Compound  Space group  System  Theory  Remark  Result
hexagonal La2O3  P-3m1  vacancy of O, on the O site with 6 La neighbours at a mean 2.73 Å, net spin 0 μB at charge +2 and 1 μB at charge +1, in a metastable form at charge +2  HSE06  -  configuration coordinate displacement ΔQ for the +2/+1 transition 4.05 amu^½ Å; largest atom displacement on changing charge state, +2/+1 0.23 Å
dissociation of adsorbed CH₃CN into adsorbed CH₂CN and H on Cu(111)  -  -  optB88-vdW//rev-vdW-DF2  the same calculation in rev-vdW-DF2 missed its lab check  activation barrier relative to the adsorbed reactant 1.34 eV; saddle-point energy with respect to the gaseous reactant 0.84 eV
diamond-cubic Ge  Fd3̄m, no. 227  substitutional sulfur dopant paired with a substitutional antimony dopant, at the experimental lattice parameters, charge state +1, C_3v symmetry  RPBE  -  average distance between the defect S and its 3 neighbouring Ge atoms in a supercell of 64 lattice sites sampled at a single k-point 2.402 Å
wurtzite AlN  -  carbon dopant on a nitrogen site paired with a germanium dopant on an aluminum site, lowest-energy structure taken separately for each charge  HSE06  not checked against measurements  lowest eigenvalue of the elastic dipole tensor in charge state +1, with the Fermi level at the VBM (positive for lattice expansion) 2.9 eV; intermediate principal double-force moment of the defect (elastic dipole, positive = expansive), charge +1, Fermi level at the top of the valence band 4.0 eV; elastic dipole tensor, max. principal value (q = +1, E_F at VBM, > 0 for expansion) 9.3 eV
Ru  P6₃/mmc, no. 194  Ti dissolved  optB86b-vdW on r2SCAN geometries  the same calculation in r2SCAN missed its lab check on differences between solutes  equilibrium activation energy for diffusion by the vacancy mechanism, relative to its most stable site 5.04 eV
zinc-blende-type AlN alloyed with Ca and Zr at cation fractions of 25% and 25%, respectively  -  relaxed lattice parameters and positions (zero stress), one Al₂₄Ca₁₂Zr₁₂N₄₈ SQS, no configurational averaging  r2SCAN  not checked against measurements  energy relative to the wurtzite-type (B4) structure 145.1 meV per formula unit
SiGe (F-43m) with Sb on 1.56% of the Ge sites (3.7×10²⁰ cm⁻³)  -  ordered alloy, periodic array of neutral dopants, at the undoped r2SCAN lattice, no spin-orbit coupling  r2SCAN  not checked against measurements  Fermi energy E_F above the conduction-band minimum (CBM) 0.146 eV
gaseous Ge(vinyl)4  -  name: tetravinylgermane  binary-encounter-Bethe (BEB) theory on Hartree-Fock orbitals with an ωB97M-V threshold  not checked against measurements  total electron ionization cross section at 70 eV 22.7 Å²; total electron ionization cross section at 100 eV 21.8 Å²; total electron ionization cross section at 200 eV 17.0 Å²; total electron ionization cross section at 500 eV 9.80 Å²; total electron ionization cross section at 1000 eV 5.90 Å²
a-Al₂O₃ (7.2 OH/nm²)  -  MoO2Cl2 adsorbed on a full inhibitor layer of tris(dimethylamino)(methyl)silane (bound by SiMe(NMe2)3 + H* → SiC5H15N2* + C2H7N; 1.8 per nm²), A = 1.11 nm² per cell  transition-state theory on optB88-vdW//r2SCAN+rVV10  not checked against measurements; one patch of a glass that a learned potential made; the slab has a lower form; with estimated vibrations  molecular desorption activation energy from the local Arrhenius slope at 400 °C 1.24 eV; log10 of the rate constant for non-dissociative desorption in s⁻¹ at 250 °C 6.1; log10 of the rate constant for non-dissociative desorption in s⁻¹ at 400 °C 8.8; log10 of the rate constant for non-dissociative desorption in s⁻¹ at 550 °C 10.4
a-InGaZnO (In:Ga:Zn = 1:1:2)  -  Zn atom (neighbours O at 1.90, 1.99, 2.02 and 2.31 Å; nearest metal Zn at 2.87 Å; 2.35 Å from the defect) at interstitial H (charge 0; as H on metal; nearest metals Zn at 1.7 Å, In at 2.2 Å, Zn at 2.4 Å, Zn at 2.6 Å and Zn at 3.2 Å)  HSE06 on r2SCAN geometries  a learned potential made the glass; the structure isn't a minimum in HSE06; the isotropic part lacks core polarization; this form is never the stable one in HSE06  isotropic ⁶⁷Zn hyperfine coupling constant -9.5 MHz; smallest-magnitude principal value of the ⁶⁷Zn hyperfine tensor -8.2 MHz; intermediate-magnitude principal value of the ⁶⁷Zn hyperfine tensor -9.7 MHz; ⁶⁷Zn hyperfine principal value (largest in magnitude) -10.5 MHz
HfO₂:(Nb,N) in the polar Pca2₁ phase, 12.5% cation-site Nb and 6.25% anion-site N  -  relaxed lattice parameters and positions (zero stress), one Hf₂₈Nb₄O₆₀N₄ SQS, no configurational averaging  LDA  not checked against measurements  calculated energy band gap (counting any defect levels) 2.64 eV
gas-phase reaction CH₃OO⁻ → OCH₃ + O⁻  -  parent molecule: methylperoxyl radical  ωB97M-V//ωB97X-D3(BJ)  not checked against measurements  E_diss at 0 K 2.19 eV